Computed values

Task: estimate the r2SCAN result for antiperovskite Mn3PdN (space group Pm-3m).
Answer: √⟨u²⟩ per Cartesian component for Mn at 298 K 0.076 angstrom, √⟨u²⟩ per Cartesian component for Pd at 298 K 0.079 angstrom and √⟨u²⟩ per Cartesian component for N at 298 K 0.069 angstrom

Q: What does HSE06 give for the F–F complex (FO–FO) in zircon (ZrSiO₄) (remark: the host may rearrange around F_O–F_O(-1))?
A: The net spin moment at charge -1 is 1 μ_B.

Q: What does r2SCAN+SOC give for Sc₃Co₄Al (space group No. 47)?
A: The magnetocrystalline anisotropy constant is 0.14 MJ/m³ and the magnetocrystalline anisotropy energy is 0.024 meV per magnetic atom.

Task: estimate the r2SCAN result for K₃Hg₂Cl₂F₅ (space group No. 139).
Answer: V_zz at the Hg nucleus -11.0 ×10²¹ V/m², EFG asymmetry (Hg) 0.00, absolute value of the nuclear quadrupole coupling constant of mercury 103 MHz and frequency of the uppermost Hg NQR line 51.5 MHz

Q: What does r2SCAN give for Zn₂SnSiN₄ (space group No. 82)?
A: The refractive index for polarisation parallel to the c-axis is 2.392.

Q: What does r2SCAN give for Hf₄MnRu₃ (space group No. 123)?
A: The Curie temperature (Tc) is 69 K.

Task: estimate the r2SCAN+rVV10 result for two-layer ZnIn₂S₄ (bulk space group 186).
Answer: layer-breathing force constant per unit area (K_z) 47.6 GPa/nm, tangential interface stiffness (K_t) 14.2 GPa/nm and z_min(upper-layer nuclei) − z_max(lower-layer nuclei) 2.986 angstrom

Q: What does r2SCAN with HSE06 band edges give for Cl on O's site in Li3NbO4 (space group I-43m) (site 24g at 0.12 0.12 0.64)?
A: The (0/1+) level's depth below the conduction band minimum is 0.93 eV and the (1-/0) level's depth below the conduction band minimum is 0.62 eV.